Computed values

[optB88-vdW] Nb6C2N [P312]: formation energy = -0.78 eV per atom
[r2SCAN+rVV10] CdGeI₄ [Pm] (remark: doubtful: it includes the strain energy of another functional's geometry): formation energy = -0.76 eV per atom
[PET-OMat-S (machine-learned potential)] Nb₃Ga₂ [P4/mbm]: formation energy = -0.36 eV per atom
[rSCAN] Ba2CaNBi [P4/mmm] (remark: doubtful: it includes the strain energy of another functional's geometry): formation energy = -0.94 eV per atom
[PBE+D3(BJ)] CuSe (copper monoselenide) [Pmmn]: formation energy = -0.02 eV per atom; vs expt.: CuSe (P63/mmc): formation enthalpy = -39.5 kJ/mol (298 K)
[PBE+D2] Mg3ZnSi4N8 [P1] (remark: doubtful: it includes the strain energy of another functional's geometry): formation energy = -1.20 eV per atom
[r2SCAN] Ga₃Te₂Se, ultrathin sheet: formation energy = -0.50 eV per atom
[vdW-DF-cx] In₄TeSeS₂ [Cm]: formation energy = -0.51 eV per atom
[rev-vdW-DF2] Bi₄Sb₄S₆TeSe₅ [Pm]: formation energy = -0.36 eV per atom
[MACE-MPA-0 (machine-learned potential)] TiMo₃C₄ [P6̄m2]: formation energy = -0.11 eV per atom
[PET-MAD-S 1.6+D3(BJ) (machine-learned potential)] Zr2Br3Cl5 [P1]: formation energy = -2.03 eV per atom
[PBE+D3(BJ)] Mg3CdO4 [Pm-3m] (remark: doubtful: it includes the strain energy of another functional's geometry): formation energy = -2.25 eV per atom
[PBEsol+D3] β-Sn3N4 [P63/m] (remark: doubtful: it includes the strain energy of another functional's geometry): formation energy = 0.13 eV per atom
[PBE] Si3CGe2 [Imm2] (remark: doubtful: it includes the strain energy of another functional's geometry): formation energy = 0.17 eV per atom
[SevenNet-0 (machine-learned potential)] Fe₂Co₃Ni₃ [P4mm]: formation energy = -0.02 eV per atom
[MACE-MPA-0 (machine-learned potential)] TaNb₃V₂N₆ [P3m1]: formation energy = -1.00 eV per atom
[PBEsol] ZrPtSi2 [Pmn21]: formation energy = -0.80 eV per atom
[PBEsol] Mg₂ZnCd₃O₆ [Cm]: formation energy = -1.65 eV per atom
[SevenNet-0 (machine-learned potential)] SrPb₂BaHF₇ [Amm2]: formation energy = -2.74 eV per atom
[PET-MAD-S 1.6 (machine-learned potential)] GaAlSbAs [I212121]: formation energy = -0.37 eV per atom
[r2SCAN] ferroelectric lithium tantalate: formation energy = -2.95 eV per atom; vs expt.: formation enthalpy = -1419.2 kJ/mol (hexagonal, 298 K)
[PBE] NaSc₃HgSb₂As₂ [Cmm2]: formation energy = -0.41 eV per atom
[PBEsol] MgHg2 [C2/m]: formation energy = -0.20 eV per atom; vs expt.: MgHg2 (I4/mmm): formation enthalpy = -60.5 kJ/mol (298 K, Knudsen effusion mass spectrometry)
[LDA] beta-iron monoboride [Pnma] (remark: doubtful: it includes the strain energy of another functional's geometry): formation energy = -0.41 eV per atom; vs expt.: formation enthalpy = -71.13 kJ/mol, or -0.3686 eV/atom (298 K)